Calculated properties

[DFT-PBEsol] TaMoCo₃Ni₃ (space group Amm2, No. 38): unit-cell parameter a = 4.093 Å, unit-cell parameter b = 5.079 Å, unit cell dimension c = 8.803 Å
[DFT-PBEsol] Co₃NiSi₈ (space group I4/mmm, No. 139): unit-cell parameter a = 5.326 Å, unit cell dimension c = 10.63 Å
[DFT-PBEsol] In₃AlP₂As₂ (space group Cm, No. 8): unit-cell parameter a = 13.74 Å, unit-cell parameter b = 4.146 Å, unit cell dimension c = 7.197 Å, density = 4.797 g/cm^3, nearest-neighbor distance averaged over all atoms = 2.485 Å, ∠(a, c) of the conventional cell = 100.1 °
[DFT-PBE] corundum-type Ti2O3 (space group R-3c): unit-cell parameter a = 5.105 Å, unit cell dimension c = 14.02 Å; vs measured: a = 5.16, c = 13.57 Å